ZnO (P63mc) with Nb on 2.08% of the Zn sites (8.8×10²⁰ cm⁻³), periodic array of neutral dopants, at the undoped r2SCAN lattice, site symmetry m, no spin-orbit coupling | TASK on r²SCAN geometries (remark: not checked against measurements; another form is close in energy, and other methods may prefer it; dopant states pin the Fermi level, so the carrier count is an estimate) | mean energy of the third-lowest majority-spin Nb d level in the conduction band (above the valence band edge): 5.18 eV | bottom of the third-lowest majority-spin Nb d level in the conduction band (above the valence band edge): 4.78 eV | top of the third-lowest majority-spin Nb d level in the conduction band (above the valence band edge): 5.51 eV | filling of the third-lowest majority-spin Nb d level in the conduction band: 0.0 % | share on Nb of the third-lowest majority-spin Nb d level in the conduction band: 50 %